DFT results

| compound | system | theory | length of the breaking Ru–F bond [angstrom] | order of the breaking ruthenium-fluorine bond from Mayer analysis | length of the breaking H–N bond [angstrom] | order of the breaking hydrogen-nitrogen bond from Mayer analysis | d(Ru–N) of the forming bond [angstrom] | Mayer bond index for the forming Ru-N bond |
|---|---|---|---|---|---|---|---|---|
| proton-transfer transition state of the gas-phase ligand exchange RuF₅ + (CH₃)₂NNH₂ → Ru(CH₃N(CH₃)NH)F₄ + HF | S = 3/2 | ωB97X-D3(BJ) | 2.06 | 0.45 | 1.18 | 0.58 | 2.29 | 0.40 |